Compound & Symmetry & System & Method & Remark & Result & lab value \\
\hline
CuPdHfSi2 & I-4m2 & - & DFT (LDA) & - & N(E) within ~0.2 eV of EF 0.269 states/eV per atom & - \\
Sc2YGdO6 & Pmn21 & - & HISS & - & Poisson's ratio (Hill) 0.282; isotropic aggregate VP 7.309 km s⁻¹; S-wave velocity of the polycrystalline material 4.027 km s⁻¹; Debye temperature derived from elastic moduli 579.3 K & - \\
Y8Sb3Te4 & C2/m & S_Te (site 3 of 3), 1 in 8 & DFT-PBEsol & - & N(E) within ~0.4 eV of EF 0.456 states/eV per atom & - \\
Hf2Ge & I4/mcm & - & DFT-r2SCAN & - & length of lattice vector a 6.609 Å; c-axis lattice parameter 5.274 Å & a = 6.58, c = 5.37 Å (CuAl2 type) \\
Fe2Sr2BaO6 & I4/mmm & - & rigid-ion Morse (force field) & not the ground state & lowest zone-centre optic mode frequency (negative when imaginary) 70.53 cm^-1 & - \\
Ir3Ru2NiBa3As6 & F222 & - & DFT-r2SCAN & - & mass per unit volume 8.814 g/cm³; nearest-neighbor distance averaged over all atoms 2.621 Å; length of lattice vector a 5.813 Å; b 12.78 Å; c-axis lattice parameter 17.23 Å; mean separation ⟨d⟩ between ruthenium and its 4 closest neighbors 2.435 Å & - \\
Ag2Au3Sr & P6/mmm & Li_Au, 1 in 18 & DFT-r2SCAN & - & N(E) within ~0.4 eV of EF 0.351 states/eV per atom & - \\
wolframite-type gallium orthoniobate & - & (001) surface plane, 4.9 Å film & TM & - & E_vac − E_CBM 4.18 eV & - \\
cubic perovskite strontium ferrate(IV) & Pm-3m & Cr_Fe, 1 in 7 & DFT-PBEsol & doubtful & N(E) within ~0.4 eV of EF 0.267 states/eV per atom; degree of spin polarisation around EF -42.14 %; M_tot per cell 18.93 μB; largest single-site spin moment (m_max) 2.673 μB & - \\
InGaAl2B2Sb6 & C2 & - & DFT-HSE06 & doubtful: it includes the strain energy of another functional's geometry & E_f 0.12 eV per atom & - \\
SnAg5Pd6 & P2/m & neutral Pd_Ag (next to 2 Ag, 8 Pd and 2 Sn), 24-atom cell & r²SCAN+D3(BJ) & - & N(E) within ~0.4 eV of EF 0.328 states/eV per atom & - \\
Ca2Ni2Ge & - & (100) film, about 9 Å thick (on the ordered crystal's own axes), with Sr for the outermost Ca & DFT-PBEsol & - & nearest-neighbor distance averaged over all atoms 2.510 Å; height difference Δz between the highest and lowest atoms 8.031 Å; shortest interatomic distance between a substituted site and the remainder of the film 2.874 Å & - \\
SnGa5Ba5 & P-6m2 & Sr_Ba (14-fold site), 1 in 15 & DFT-r2SCAN & - & length of lattice vector a 6.023 Å; c-axis lattice parameter 10.85 Å; average distance from the dopant site to its 14 nearest neighbors 3.546 Å; relative change in mean atomic volume -0.818 % & - \\
CdCuGd & P-62m & (10-10) surface plane, 12.8 Å film & DFT-PBEsol & - & nearest-neighbor distance averaged over all atoms 2.772 Å; separation of the film's two opposite outermost atomic planes 11.34 Å; closest atom–atom distance 2.677 Å & - \\
demicheleite-(I) (bismuth thioiodide) & - & neutral S_i, 24-atom cell, from the pure elements & DFT (LDA) & - & formation energy E_f 1.21 eV & - \\
ZrTiAs2 & P-3m1 & (11-20) surface, 3.7 Å film & DFT (LDA) & - & N(E) within ~0.2 eV of EF 0.639 states/eV per atom & - \\
delta-gallium monoselenide & - & isolated sheet, 2 layers & r²SCAN+D3(BJ) & - & cleavage energy 0.26 J m⁻² & - \\
MgCaGe & Pnma & (001) surface plane, 8.3 Å film & r²SCAN+rVV10 & - & theoretical direct gap Eg,dir 0.156 eV & - \\
Sc5ZrAu4 & P4/mmm & (110) surface, 9.3 Å film & DFT-HSE06 & - & theoretical energy band gap 0.00 eV & - \\
ULaAs2 & P4/mmm & - & DFT-r2SCAN & doubtful: the run may have ended in a false, metastable or unconverged electronic or spin state & largest single-site spin moment (m_max) 2.460 μB; mixing energy relative to UAs and LaAs in the Fm-3m structure 54.14 meV atom⁻¹ & - \\
ScMg2SbO6 & R3 & neutral V_O (site 2 of 2), 40-atom cell & DFT-HSE06 & - & theoretical largest energy gap near the Fermi level 3.239 eV; theoretical HOMO-LUMO energy gap ΔEHL 3.239 eV & - \\
Sr6N2OF3 & C2/m & (010) surface plane, 11.1 Å film & DFT (LDA) & doubtful: the average over energy may be far from the value at the Fermi level itself, and can even change the other way & N(E) within ~0.2 eV of EF 0.188 states/eV per atom & - \\
Sn4TeS7 & - & isolated sheet & DFT-HSE06 & doubtful & E_vac − E_VBM 6.81 eV & - \\
Hf3B2 & P4/mbm & - & DFT-HSE06 & - & theoretical energy band gap 0.00 eV & - \\
Sc3In2GaN6 & Amm2 & neutral N vacancy (site 1 of 6), 24-atom cell & DFT-r2SCAN & - & theoretical largest energy gap near the Fermi level 0.569 eV; theoretical HOMO-LUMO energy gap ΔEHL 0.000 eV & - \\
PtRh2 & I4/mmm & (110) surface plane, 9.5 Å film & DFT-HSE06 & - & N(E) within ~0.2 eV of EF 1.082 states/eV per atom & - \\
CaMg2PBi & P3m1 & neutral Mg_Ca, 45-atom cell, from the pure elements & DFT-PBEsol & - & formation energy E_f 1.81 eV & - \\
AgK4Cl5 & I4 & - & r²SCAN+D4 & doubtful: it includes the strain energy of another functional's geometry & E_f -1.91 eV per atom & - \\
BaPdInSn2 & I4mm & (100) surface, 7.3 Å film & DFT-PBEsol & - & WF 3.73 eV & - \\
GaFe2Ti3 & P4/mmm & (110) surface plane, 8.2 Å film & DFT (LDA) & doubtful: it includes the strain energy of another functional's geometry & γ_surf 2.31 J m⁻² & - \\
Co2USi2 & Fmmm & neutral V_U, 30-atom cell & DFT-r2SCAN & - & N(E) within ~0.4 eV of EF 0.708 states/eV per atom; degree of spin polarisation around EF -14.85 %; M_tot per cell 0.763 μB; largest single-site spin moment (m_max) 2.060 μB & - \\
Mg2CaS3 & Immm & (010) surface plane, 5.4 Å film & DFT-r2SCAN & - & theoretical direct gap Eg,dir 3.854 eV & - \\